compound & space group & case & method & remark & WF [eV] \\
\hline
VP₂S₆ & R3, no. 146 & two-dimensional crystal, 1-layer slab & LDA & - & 5.6 \\
V4W5 & C2/m & (001) surface, 19.5 Å film & HSE06 & - & 3.5 \\
Y3AgZn2 & P4/mmm & (110) surface, 5.0 Å film & WC & - & 2.5 \\
InAu₂Hf₂(100) slab & P4₂/mnm, no. 136 & film thickness 11.2 Å & r2SCAN & - & 4.3 \\
ZrW2MoN2 & P4mm & (110) surface, 8.5 Å film & r2SCAN & - & 3.9 \\
Co₂Fe₃(001) slab & I4/mmm, no. 139 & film thickness 14.1 Å & PBEsol & - & 4.0 \\
Al₃Ag₄(112̄0) slab & R3m, no. 160 & film thickness 4.4 Å & LDA & - & 4.4 \\
SrCeN2 & R-3m & (10-10) surface, 10.4 Å film & r2SCAN & - & 2.9 \\
IrZn2Ge & P63/mmc & (0001) surface, 4.1 Å film & PBEsol & doubtful & 3.7 \\
Ag₃Ca₃As₂Sb(101̄0) slab & P6̄2m, no. 189 & film thickness 18.7 Å & r2SCAN+rVV10 & doubtful & 2.2 \\
CuCoRu & - & (101̄0)-cut slab, roughly 9 Å in thickness, outermost Cu sites occupied by Pd & r2SCAN & doubtful & 4.6 \\
NiRuGeSi(100) slab & P2₁, no. 4 & film thickness 9.3 Å & r2SCAN & - & 4.4 \\
MoTiZr₂Se₈ & C2/m, no. 12 & two-dimensional crystal, 2L & r2SCAN & - & 5.4 \\
Al₇Ag₃ & - & (110)-cut slab, around 12 Å thick, {551} surface in the parent cubic setting, substitutional Sn on the outermost Al sites & TM & - & 4.2 \\
In₂Pd(111) slab & Fm3̄m, no. 225 & film thickness 11.0 Å & PBEsol & - & 4.1 \\
V2Ti2O7 & C2/m & (010) surface, 8.6 Å film & r2SCAN+D3(BJ)-ATM & - & 4.7 \\